Calculated properties

amorphous InGaZnO4 (cooled at 3 K/ps), O atom (bonded to 2 In and 1 Zn at 1.94 to 2.10 Å) (the lower in coupling of 2 such), defect-free, quenched sample 3
functional: r2SCAN with semicore states
remark: such values missed their lab check; a learned potential made the glass
¹⁷O quadrupolar coupling constant C_Q: 4.66 MHz

amorphous InGaZnO_x (In/Ga/Zn molar ratio 2/1/1), O atom (bonded to 1 In, 2 Ga and 1 Zn; to 2 Ga and 1 Zn without the defect; 3.22 Å from the defect) at an O vacancy holding two H (charge +2; as one H on metal and a hydroxyl; the missing O was bonded to 2 Ga and 1 Zn; nearest metals Ga at 1.8 Å, Ga at 1.9 Å, Zn at 2.1 Å, Ga at 2.5 Å and Ga at 3.7 Å)
functional: HSE06 on r2SCAN geometries
remark: such values missed their lab check; a learned potential made the glass
¹⁷O quadrupolar coupling constant C_Q: -3.72 MHz

amorphous In-Ga-Zn oxide (In:Ga:Zn = 1:4:1), O atom (bonded to 1 In and 2 Ga; 3.64 Å from the defect) at interstitial H (charge -1; as H on metal; nearest metals Zn at 1.6 Å, Ga at 1.8 Å, Ga at 2.7 Å, Ga at 3.4 Å and Ga at 3.4 Å)
functional: LAK on r2SCAN geometries
remark: such values missed their lab check; a learned potential made the glass; usually not the lowest form at this charge
¹⁷O quadrupolar coupling constant C_Q: 4.90 MHz

amorphous In-Ga oxide (In:Ga = 1:1), O atom (neighbours Ga at 1.81 Å (which has 4 O), In at 2.06 Å (6 O), In at 2.30 Å (6 O); 2.9 Å from the defect) at an O vacancy (charge 0; the missing O was bonded to 1 In and 2 Ga; nearest metals Ga at 1.6 Å, In at 2.2 Å, Ga at 3.1 Å, Ga at 3.7 Å and In at 3.8 Å)
functional: HSE06 on r2SCAN geometries
remark: such values missed their lab check; a learned potential made the glass
¹⁷O quadrupolar coupling constant C_Q: 6.02 MHz
asymmetry parameter of the nuclear quadrupole interaction: 0.58

amorphous Ga-Zn mixed oxide with a molar Ga-to-Zn ratio of 1:1, O atom (of a hydroxyl; neighbours Ga at 1.85 Å (which has 4 O), Zn at 2.03 Å (4 O), Zn at 2.47 Å (3 O); H at 0.977 Å; 0.98 Å from the defect) at interstitial H (charge -1; as a hydroxyl; nearest metals Ga at 2.5 Å, Ga at 2.5 Å, Zn at 2.5 Å, Zn at 2.6 Å and Zn at 2.8 Å)
functional: DFT (r2SCAN)
remark: such values missed their lab check; a learned potential made the glass; metals trap two of the electrons, and in HSE06 such forms are almost never as stable as charge +1
¹⁷O quadrupolar coupling constant C_Q: -6.71 MHz
asymmetry parameter of the nuclear quadrupole interaction: 0.81

amorphous In-Ga oxide (In:Ga = 3:1), O atom (bonded to 3 In at 2.06 to 2.10 Å), defect-free, quenched sample 1
functional: DFT (r2SCAN)
remark: such values missed their lab check; a learned potential made the glass
¹⁷O quadrupolar coupling constant C_Q: 6.05 MHz
asymmetry parameter of the nuclear quadrupole interaction: 0.54

amorphous Ga-Zn mixed oxide with a molar Ga-to-Zn ratio of 1:5, O atom (bonded to 1 Ga and 3 Zn at 1.91 to 2.05 Å), pristine structure from quench run 1
functional: r2SCAN with semicore states
remark: such values missed their lab check; a learned potential made the glass
¹⁷O quadrupolar coupling constant C_Q: 3.06 MHz